Computed values

Formula & Symmetry & System & Theory & Remark & a_iso(⁹¹Zr) [MHz] \\
\hline
monoclinic ZrO₂ & - & defect pair of Ge incorporated on the Zr sublattice and Ti incorporated on the Zr sublattice (Ge_Zr–Ti_Zr), charge +1, spin 1/2, about C1 symmetry, nucleus: Zr with 7 O at 2.02 to 2.32 Å, 2.23 Å from the atom with the most spin & DD-PBE0 on HSE06 geometries & a lower, rearranged state exists; the isotropic part is numerically unsure by about 3 MHz; the isotropic part lacks core polarization & 6.62 \\
ordered Hf₀.₅Zr₀.₅O₂ & Pc, #7 & Ta incorporated on the Hf sublattice (Ta_Hf), polar orthorhombic phase, Hf and Zr in alternate (001) planes, charge 0, spin 1/2, about C1 symmetry, nucleus: Zr with 7 O at 2.04 to 2.26 Å, 3.92 Å from the atom with the most spin & r2SCAN on HSE06 geometries & hardly checked against measurements for such a metal; the isotropic part is numerically unsure by about 3 MHz; the isotropic part lacks core polarization; in a test radical the isotropic part was over 25% off the all-electron value & -3.38 \\